{"compound": "LaNiN", "space_group": "P42/mmc", "system": "O substituting for N, 1 in 8", "method": "r2SCAN", "DOS within ~0.4 eV of EF [states/eV per atom]": 0.473}
{"compound": "NaLiZnSe2", "space_group": "C2/m", "system": "(110) surface, 15.2 Å film", "method": "HSE06", "electron affinity (EA) [eV]": 2.96}
{"compound": "(112̄0)-oriented hexagonal Al1 H1 P1 Rb1 surface", "space_group": "P6₃mc", "system": "slab thickness = 4.0 Å", "method": "WC", "remark": "doubtful: it includes the strain energy of another functional's geometry", "γ_surf [J/m^2]": 0.49}
{"compound": "(110)-oriented orthorhombic Na1 O3 surface", "space_group": "Imm2", "system": "slab thickness = 13.4 Å", "method": "HISS", "work function φ [eV]": 5.25}
{"compound": "BZrN2Cl", "space_group": "I-4m2", "system": "(100) surface, 7.8 Å film", "method": "PET-MAD-S 1.6 (machine-learned potential)", "γ_surf [J/m^2]": 0.63}
{"compound": "MgRu2Sn2", "space_group": "P4/mbm", "system": "(100) surface, 7.4 Å film", "method": "r2SCAN", "work function φ [eV]": 4.45}
{"compound": "Ti8Ru5Ir", "space_group": "P1", "method": "PET-OMat-S (machine-learned potential)", "bulk elastic modulus [GPa]": 190}
{"compound": "monoclinic Be1 S1 Te1 Zn1", "space_group": "Cm", "method": "r2SCAN", "bulk elastic modulus [GPa]": 68}
{"compound": "tetragonal Ir9 Pd1 W2", "space_group": "P4/mmm", "method": "PBEsol", "DOS within ~0.4 eV of EF [states/eV per atom]": 0.673}
{"compound": "Bi1 Nb1 Zr3", "system": "(001)-oriented slab, approximately 11 Å thick, indexed in the ordered unit cell, with Sn on the outermost Bi sites", "method": "r2SCAN", "work function φ [eV]": 4.27}
{"compound": "V2TiMoS8", "space_group": "Pmm2", "method": "r2SCAN+D3(BJ)", "DOS within ~0.4 eV of EF [states/eV per atom]": 0.375, "spin polarization around the Fermi energy [%]": 21.81, "maximum local spin moment [μB]": 0.889}
{"compound": "(100)-oriented tetragonal As4 Si1 Sn1 Zn2 surface", "space_group": "I4̄2m", "system": "slab thickness = 14.2 Å", "method": "HISS", "theoretical direct band gap [eV]": 0.972}
{"compound": "monoclinic Bi2 Ga1 In3 Sb2", "space_group": "C2", "method": "r2SCAN", "theoretical band gap Eg [eV]": 0.00}
{"compound": "orthorhombic AgAlO₂", "system": "In at the Al position (In_Al), substitution level 1/8", "method": "HSE06", "substitutional energy [eV]": 4.70}
{"compound": "tetragonal Cd1 Hg3 Se4", "space_group": "I4̄2m", "method": "PBEsol", "elastic tensor component C44 [GPa]": 22.16, "Voigt-Reuss-Hill Poisson ratio ν_VRH": 0.371, "longitudinal acoustic velocity (polycrystalline average) [km s⁻¹]": 3.095, "vt (polycrystal) [km s⁻¹]": 1.400, "ΘD (elastic) [K]": 153.3}
{"compound": "Y2SSe2", "space_group": "Immm", "system": "(010) surface, 11.2 Å film", "method": "HSE06", "valence band maximum below the vacuum level [eV]": 6.07}
{"compound": "(100)-oriented TlSe-type InGaSe₂ surface", "system": "slab thickness = 8.1 Å", "method": "r2SCAN+D3(BJ)-ATM", "work function φ [eV]": 5.12}
{"compound": "SrPt2ZnIn", "space_group": "I-4m2", "system": "Cu substituting for Zn, 1 in 5", "method": "r2SCAN", "substitutional energy [eV]": 0.65}
{"compound": "(112̄0)-oriented rhombohedral Al1 C1 O1 Y1 surface", "space_group": "R3̄m", "system": "slab thickness = 6.9 Å", "method": "PBEsol", "electron affinity (EA) [eV]": 2.20}
{"compound": "cubic Fe1 Ru1 Sn1 Zr1", "space_group": "P4̄3m", "method": "HSE06", "theoretical band gap Eg [eV]": 1.15}
{"compound": "(100)-oriented CrB-type LaGa surface", "space_group": "Cmcm", "system": "slab thickness = 8.9 Å", "method": "HSE06", "theoretical band gap Eg [eV]": 0.00}
{"compound": "RhPtGe", "space_group": "F-43m", "system": "(110) surface, 8.1 Å film", "method": "MS-PBEl", "remark": "doubtful: it includes the strain energy of another functional's geometry", "γ_surf [J/m^2]": 1.70}
{"compound": "rhombohedral Ba1 Co1 O8 Se2", "space_group": "R3̄", "system": "S at the O position (S_O) (4-fold site), substitution level 1/24", "method": "r2SCANh", "theoretical widest gap in the density of states around EF [eV]": 3.317, "theoretical HOMO-LUMO energy gap ΔEHL [eV]": 3.317, "net spin magnetization integrated over the cell [μB]": 9, "maximum local spin moment [μB]": 2.702}
{"compound": "monoclinic Al1 Au3 Pd1", "space_group": "C2/m", "method": "r2SCAN+SOC", "DOS within ~0.4 eV of EF [states/eV per atom]": 0.297}
{"compound": "monoclinic Hf1 O4 V1", "space_group": "P2/c", "method": "r2SCAN+D3(BJ)-ATM", "magnetic moment per atom [μ_B/atom]": 0.17}
{"compound": "hexagonal Co3 Rh1", "space_group": "P6₃/mmc", "method": "PBEsol", "enthalpy of formation [eV atom⁻¹]": 0.03}
{"compound": "tetragonal Hf1 In2", "space_group": "P4/mmm", "system": "Sn at the In position (Sn_In), substitution level 1/16", "method": "r2SCAN", "DOS within ~0.4 eV of EF [states/eV per atom]": 0.636}
{"compound": "cubic Li2 O1", "space_group": "Fm3̄m", "system": "Ru at the Li position (Ru_Li), substitution level 1/32", "method": "r2SCAN", "remark": "doubtful: two programs disagree under PBEsol", "maximum local spin moment [μB]": 2.163}
{"compound": "(101)-oriented tetragonal F1 Se1 Y1 surface", "space_group": "P4/nmm", "system": "slab thickness = 10.1 Å", "method": "EV93", "theoretical direct band gap [eV]": 2.057}
{"compound": "rhombohedral Ge3 Si2 Sn3", "space_group": "R3m", "system": "neutral Si vacancy defect (Vac_Si) (site 2 of 2), periodic cell with 32 atoms", "method": "HSE06", "remark": "doubtful: a label or description may not fit the structure that was computed", "DOS within ~0.4 eV of EF [states/eV per atom]": 0.175}
{"compound": "Zr2Sn", "space_group": "Pnma", "system": "(100) surface, 11.8 Å film", "method": "WC", "work function φ [eV]": 3.70}
{"compound": "cubic Co4 Fe1 Ta1", "space_group": "F4̄3m", "system": "neutral Ta vacancy defect (Vac_Ta), periodic cell with 24 atoms", "method": "PBEsol", "average displacement of first-nearest-neighbor atoms away from the defect site [Å]": -0.032, "greatest distance moved by any host atom [Å]": 0.049}